Simulation summary

Within PBEsol (partly with r²SCAN force constants) + T-matrix and Boltzmann transport, a Sn-for-Zn substitution in GaInO4Zn (R3m) (ordered host, defect charge +2, defect density 1E20/cm³, carrier scattering of phonons omitted, direction-averaged) (remark: the same calculation in r2SCAN missed its lab check on dopants that give free carriers; the defect's scattering is probably a little low; the real, disordered material conducts heat much less well) is found to have a lattice thermal conductivity at 300 K (free paths limited by boundaries to 20 nm) of 4.91 W/(m K), a lattice thermal conductivity at 300 K (free paths limited by boundaries to 100 nm) of 8.42 W/(m K) and a lattice thermal conductivity at 300 K (free paths limited by boundaries to 1000 nm) of 14.2 W/(m K).
Within r²SCAN + T-matrix and Boltzmann transport, Sc on Ga's site in wurtzite GaN (P63mc) (neutral, 1e20 defects/cm³, averaged over directions) (remark: this method missed its lab check) is found to have a lattice thermal conductivity at 300 K (with only the defect's mass change) of 199 W/(m K) and a lattice thermal conductivity at 300 K (with only the defect's force-constant change) of 180 W/(m K).
A Cr-for-Si substitution in 3C-CSi (F-43m) (q = +2, defect density 1×10²⁰ cm⁻³, without phonon-carrier scattering) was studied in HSE06 (partly with r²SCAN force constants) + T-matrix and Boltzmann transport (remark: the same calculation in r2SCAN missed its lab check on dopants that give free carriers; the defect's scattering is probably a little low; may not be converged in the phonon mesh; from a small supercell, whose images affect the defect strongly), where its lattice thermal conductivity at 300 K (free paths limited by boundaries to 20 nm) equals 30.6 W/(m K), its lattice thermal conductivity at 300 K (free paths limited by boundaries to 100 nm) equals 69.7 W/(m K) and its lattice thermal conductivity at 300 K (free paths limited by boundaries to 1000 nm) equals 138 W/(m K).
Within HSE06 (partly with r²SCAN force constants) + T-matrix and Boltzmann transport, a Mg-for-Ga substitution in beta-Ga2O3 (C2/m) (direction-averaged, octahedral Ga position, defect charge -1, carrier scattering of phonons omitted) (remark: the same calculation in r2SCAN missed its lab check on dopants that give free carriers; the defect's scattering is probably a little low) is found to have a lattice thermal conductivity at 300 K (1e17 defects/cm³) of 16.2 W/(m K), a lattice thermal conductivity at 300 K (1e18 defects/cm³) of 16.2 W/(m K), a lattice thermal conductivity at 300 K (1e19 defects/cm³) of 16.2 W/(m K), a lattice thermal conductivity at 300 K (1e20 defects/cm³) of 15.6 W/(m K) and a lattice thermal conductivity at 300 K (1e21 defects/cm³) of 12.5 W/(m K).
A Na-for-Hf substitution in baddeleyite-type HfO2 (-3 charge state, 1 × 10²⁰ defects per cm³, excluding scattering by free carriers, isotropic average) was studied in PBEsol (partly with r²SCAN force constants) + T-matrix and Boltzmann transport (remark: the same calculation in r2SCAN missed its lab check on dopants that give free carriers; the defect's scattering is probably a little low; the host's anharmonic force constants fit less well than usual), where its lattice thermal conductivity at 300 K (free paths limited by boundaries to 20 nm) equals 4.46 W/(m K), its lattice thermal conductivity at 300 K (free paths limited by boundaries to 100 nm) equals 6.60 W/(m K) and its lattice thermal conductivity at 300 K (free paths limited by boundaries to 1000 nm) equals 9.07 W/(m K).
A Zn-for-Al substitution in AlN (-1 charge state, 1 × 10²⁰ defects per cm³, excluding scattering by free carriers, isotropic average) was studied in r²SCAN + T-matrix and Boltzmann transport (remark: this method missed its lab check on dopants that give free carriers; the defect's scattering is probably a little low), where its lattice thermal conductivity at 300 K (free paths limited by boundaries to 20 nm) equals 29.1 W/(m K), its lattice thermal conductivity at 300 K (free paths limited by boundaries to 100 nm) equals 61.0 W/(m K) and its lattice thermal conductivity at 300 K (free paths limited by boundaries to 1000 nm) equals 102 W/(m K).
Within HSE06 (partly with r²SCAN force constants) + T-matrix and Boltzmann transport, a W-for-B substitution in zinc-blende BN (charge state +1, 2 unpaired electrons, free-carrier scattering neglected, defect concentration 1 × 10²⁰ cm⁻³) (remark: the same calculation in r2SCAN missed its lab check on dopants that give free carriers; leaves out scattering by the defect's spin or reorientation; from a small supercell, whose images affect the defect strongly) is found to have a lattice thermal conductivity at 300 K (with only the defect's mass change) of 333 W/(m K).
B on As's site in zinc-blende AlAs (F-43m) (charge -2, no free-carrier scattering, 1e20 defects/cm³) was studied in HSE06 (partly with r²SCAN force constants) + T-matrix and Boltzmann transport (remark: the same calculation in r2SCAN missed its lab check on dopants that give free carriers; the defect's scattering is probably a little low), where its lattice thermal conductivity at 300 K (free paths limited by boundaries to 20 nm) equals 7.29 W/(m K), its lattice thermal conductivity at 300 K (free paths limited by boundaries to 100 nm) equals 16.5 W/(m K) and its lattice thermal conductivity at 300 K (free paths limited by boundaries to 1000 nm) equals 33.9 W/(m K).